Simulation summary

| Compound | Symmetry | System | Functional | Volume [Å^3/atom] |
|---|---|---|---|---|
| trigonal ordered CdS0.5Te0.5 | P3m1 | (0001) in-plane biaxial strain of +3% | PBEsol | 30.0 |
| trigonal Ge5Si2C | P3m1 | +3% strain applied along the [11-20] axis | LDA | 18.9 |
| monoclinic Sn3GeSi2N8 | Pm | - | PBE | 13.8 |
| orthorhombic Ir3PtGe2Si2 | Amm2 | - | PBE | 14.8 |